WC predicts that ordered Mg$_{0.25}$Cd$_{0.75}$B$_2$ (P6/mmm, #191) (remark: doubtful: it includes the strain energy of another functional's geometry) has a ΔE$_{mix}$ vs. P6/mmm MgB$_2$ and P6/mmm CdB$_2$ of 1.025 meV atom⁻¹.